Calculated properties

Crystal	Symmetry	System	Theory	Remark	Formation energy [eV]
CdSb2O6	P-31m	neutral O-site vacancy, 27-atom simulation cell, with respect to the elemental phases	GGA-PBEsol	-	3.50
TaNb2MoS8	Pmm2	neutral Nb-site vacancy (site 1 of 2), 24-atom simulation cell, with respect to the elemental phases	r²SCAN+D3(BJ)	-	6.14
Ag3Al5	P4mm	neutral Al-site vacancy (site 1 of 5), supercell of 32 atoms, under aluminum-rich conditions	HSE	doubtful: it includes the strain energy of another functional's geometry	0.65
Ta2VW3	P4/mmm	neutral W vacancy (14-fold site), 24-atom cell, from the pure elements	r²SCAN	doubtful	3.56
MgSn4Te5	C2/m	neutral Te-site vacancy (site 1 of 3), 30-atom simulation cell, with respect to the elemental phases	r²SCAN+rVV10+SOC	doubtful: it includes the strain energy of another functional's geometry	2.32
Fe5Ni6Si	C2/m	neutral Ni-site vacancy (next to 7 Fe, 4 Ni and 1 Si), 24-atom simulation cell, with respect to the elemental phases	r²SCAN	-	1.90
kieserite-type H2NiSeO5	-	neutral H-site vacancy, 36-atom simulation cell, with respect to the elemental phases	WC	doubtful: it includes the strain energy of another functional's geometry	2.04
InGa2PAs2	Cm	neutral P on the As site (next to 3 Ga and 1 In), 36-atom simulation cell, with respect to the elemental phases	MACE-MPA-0 (machine-learned potential)	-	-0.05
Mg7In	C2/m	neutral In on the Mg site (next to 12 Mg), supercell of 32 atoms, under indium-rich conditions	mBEEF	doubtful: it includes the strain energy of another functional's geometry	-0.64
inverse Heusler Fe2NiGa	-	neutral Ga on the Fe site (next to 4 Fe and 4 Ni), 32-atom simulation cell, with respect to the elemental phases	SevenNet-0 (machine-learned potential)	-	0.08
InWO4F	C2/m	neutral O-site vacancy (site 1 of 3), 42-atom simulation cell, with respect to the elemental phases	HSE	-	4.59
K2CO3	P21/c	neutral K-site vacancy (12-fold site), 24-atom simulation cell, with respect to the elemental phases	vdW-DF-cx	doubtful: it includes the strain energy of another functional's geometry	3.84
TiPtCuAl	F-43m	neutral Ti on the Pt site, 32-atom simulation cell, with respect to the elemental phases	r²SCAN	-	3.22
ScFe2SnO6	R3	neutral Fe on the Sc site, 40-atom simulation cell, with respect to the elemental phases	GGA-PBEsol	-	5.65
Ca3SbBr3	Pm-3m	neutral Br on the Sb site, 28-atom simulation cell, with respect to the elemental phases	LDA	doubtful: it includes the strain energy of another functional's geometry	0.75
LaYPd6	P4/mmm	neutral Y-site vacancy, 32-atom simulation cell, with respect to the elemental phases	r²SCAN	doubtful	5.52
ZrSnSe2S2	P-4	neutral Se-on-Sn antisite (next to 4 Se), 24-atom cell, from the pure elements	r²SCAN	-	2.64
RuRh4	C2/m	neutral O interstitial, 30-atom cell, Rh-rich	GGA-PBEsol	-	1.25
Au2Sn3	P63/mmc	neutral Sn-site vacancy (4-fold site), supercell of 40 atoms, under tin-rich conditions	GGA-PBEsol	doubtful	0.72
Ca2RhIr3Sn4	P-4m2	neutral Sn vacancy (site 1 of 3), 30-atom cell, from the pure elements	HSE	doubtful: it includes the strain energy of another functional's geometry	2.66
Mg2ScPd3	P4/mmm	neutral Pd on the Mg site, 24-atom simulation cell, with respect to the elemental phases	PET-OMat-S (machine-learned potential)	-	0.51
AuBe5-type UNi5	-	neutral U on the Ni site (6-fold site), supercell of 24 atoms, under nickel-rich conditions	LDA	doubtful: it includes the strain energy of another functional's geometry	3.45
Y2ZrN3	I4/mmm	neutral O interstitial, 30-atom cell, from the pure elements	BEEF-vdW	doubtful: it includes the strain energy of another functional's geometry	-1.16
Hf2Ti3Al2C3	R3m	neutral Hf-site vacancy (6-fold site), 40-atom simulation cell, with respect to the elemental phases	GGA-PBEsol	-	7.93
K2As3	Fmmm	neutral K-site vacancy (8-fold site), supercell of 30 atoms, under potassium-rich conditions	r²SCAN	-	2.02
Sr2Pt3PdAl4	P-4m2	neutral Pt vacancy (4-fold site), 30-atom cell, from the pure elements	r²SCAN+D3(BJ)	-	2.60
Pt13Ag3	Amm2	neutral Pt-site vacancy (site 6 of 7), supercell of 32 atoms, under platinum-rich conditions	PET-OMAD-S (machine-learned potential)	-	1.12
FePd2Ni5	Pbam	neutral Ni-on-Fe antisite, 32-atom cell, from the pure elements	HSE	doubtful: it includes the strain energy of another functional's geometry	0.20
Nb4AlC2As	P-6m2	neutral Al on the As site, 32-atom simulation cell, with respect to the elemental phases	SCAN	doubtful: it includes the strain energy of another functional's geometry	1.06
ordered GaP0.75As0.25	P2221	neutral P-site vacancy (site 1 of 3), 32-atom simulation cell, with respect to the elemental phases	HSE	doubtful: it includes the strain energy of another functional's geometry	3.71
Al3BN2P2	P-4m2	neutral N-site vacancy, 64-atom simulation cell, with respect to the elemental phases	r²SCAN	-	5.46
Al4N2PAs	P3m1	neutral Li in an interstitial position, 32-atom simulation cell, with respect to the elemental phases	GGA-PBEsol	-	0.39